With HSE06+D3(BJ), we obtain for MnCaAs (P4/nmm) (remark: doubtful) a volume of 20.2 Å³/atom.

With MACE-MPA-0 (machine-learned potential), we obtain for ZrCu$_{2}$Sr$_{2}$Se$_{5}$ (C2/m) an energy of formation of -1.28 eV/atom.

Calculations on AlKSeTe (I2$_{1}$2$_{1}$2$_{1}$) with HSE yield a calculated band gap of 3.36 eV.

With vdW-DF2, we obtain for Sn$_{2}$GePb$_{7}$ (R3m) (remark: doubtful: it includes the strain energy of another functional's geometry) an energy of formation of 0.25 eV/atom.

With r2SCAN-L, we obtain for W2Si (I4/mcm) an energy of formation of -0.08 eV/atom.

With GGA-PBEsol, we obtain for RbCsGeBr$_{4}$ (I4mm) (+1% isotropic strain within the (110) plane) a volume of 37.0 Å³/atom.

With PET-MAD-S 1.6 (machine-learned potential), we obtain for AuK$_{2}$As (Cmcm) a shear modulus (Hill average) of 10.57 GPa, a Young's modulus (Hill average) of 27.46 GPa, a Poisson's ratio (Hill average) of 0.299, a longitudinal speed of sound in a polycrystal of 2.733 km/s, a transverse speed of sound in a polycrystal of 1.464 km/s and an elastic Debye temperature of 157.6 K.

With MACE-MPA-0+D3(BJ) (machine-learned potential), we obtain for Al$_{4}$CS$_{4}$ (Cmc2$_{1}$) an energy of formation of -0.81 eV/atom.

Calculations on NiAgCu3Al2 (Cm) with GGA-PBEsol yield a calculated band gap of 0.00 eV.

With GGA-PBEsol, we obtain for Pd$_{2}$Nb (Immm) a volume of 15.3 Å³/atom.

Calculations on Ba$_{3}$Sb$_{2}$O$_{8}$ (R$\bar{3}$m) (lattice fixed to that of Ba$_{3}$As$_{2}$O$_{8}$) with HSE06+BSE yield a binding energy of the lowest direct exciton of 0.703 eV and a refractive index at 589 nm with excitons of 1.975.

Calculations on Pd$_{3}$Pt$_{3}$Ge$_{2}$Si (Amm2) with MACE-MPA-0 (machine-learned potential) yield a volume of 15.2 Å³/atom.

With SevenNet-0 (machine-learned potential), we obtain for AlAuO$_{2}$ (Pna2$_{1}$) (remark: without LO-TO splitting) a top optical phonon of 847 cm-1.

With HSE, we obtain for In$_{6}$Cd$_{3}$Hf$_{2}$La (C2/m) an energy of formation of -0.26 eV/atom.

Calculations on TaRhIr2 (P4/mmm) with PET-OMAD-S (machine-learned potential) yield a shear modulus (Hill average) of 186.4 GPa, a Young's modulus (Hill average) of 462.5 GPa, an elastic constant C11 of 487.1 GPa, an elastic constant C12 of 200.3 GPa, an elastic constant C13 of 205.3 GPa and an elastic constant C33 of 479.8 GPa.

With OFR2, we obtain for Ti$_{2}$HfO (Cmmm) a calculated band gap of 0.00 eV.

With r²SCAN, we obtain for In2Ga2PAs3 (P3m1) (+1.2% uniaxial strain along [0001]) a mean transverse strain of -0.236 %.

With r²SCAN, we obtain for wurtzite zinc monoxide (sheared by +1.5% between the [1$\bar{1}$00] and [11$\bar{2}$0] axes) an energy relative to the unstrained cell of 0.336 meV/atom and a shear stress of 0.609 GPa.

With GGA-PBEsol, we obtain for half-Heusler PtTiGe (at 6 GPa) a volume of 16.7 Å³/atom.

Calculations on Zn$_{2}$MgS$_{3}$ (P6$_{3}$mc) with GGA-PBEsol yield a calculated band gap of 2.32 eV.

Calculations on MgCaSeS (Amm2) (-1.2% [010] uniaxial strain) with MACE-MPA-0 (machine-learned potential) yield a lowest optical phonon at the zone centre (negative if imaginary) of -134.0 cm⁻¹.

With r²SCAN, we obtain for Cu$_{2}$NaKSe$_{2}$ (P$\bar{3}$m1) (-1% isotropic strain within the (0001) plane) (remark: without LO-TO splitting) a top optical phonon of 213 cm-1.

With GGA-PBEsol, we obtain for RbAlC2O6 (R-3) a static permittivity of 6.1.

With PBEsol+SOC, we obtain for CoMnO3 (R3) a net moment of 0.40 μB/atom. As measured, CoMnO3 (ilmenite, R-3) has a saturation moment per atom of 0.144 μB (extrapolated to 0 K and infinite field).